Computed values

With r2SCAN, we obtain for AuCuSn2 [P-1] a lattice parameter a of 4.267 Å, a b lattice parameter of 5.259 Å and a unit-cell edge length c of 11.26 Å.